* cubic GaAs, O–B defect pair (O$_{\mathrm{As}}$–B$_{\mathrm{Ga}}$), charge +1, atom: Ga with 1 O at 1.99 Å and 3 As at 2.42 to 2.55 Å, 2.0 Å from the defect: r²SCAN ΔSCF (remark: such values missed their lab check, which had only other elements; one k-point can split like atoms by about 0.3 eV) initial-state contribution to the Ga 2p core-level shift relative to the perfect crystal 0.42 eV, ΔE$_B$(Ga 2p) due to final-state effects (vs. the pristine host) 0.21 eV